crystal	case	functional	r(In-N), bond formed, in the product geometry [angstrom]	r(C-In), bond formed, in the product geometry [angstrom]
bare InN(10-10)	reaction In(CH3)3(g) → In(CH3)2* + CH3* (dissociative adsorption; In(CH3)2 goes to the N atom and CH3 to the In atom) at two bonded surface atoms (bare In and bare N), 1.61 nm² slab cell	r2SCAN+rVV10	2.12	2.18